Calculations on monoclinic Th4Si3GeSe4 (space group C2/m) with HISS (remark: doubtful: the cell and its end members may not have kept one structure) yield an alloy formation enthalpy from the I4/mmm parent compounds ThSiSe and ThGeSe of 1.107 meV atom⁻¹.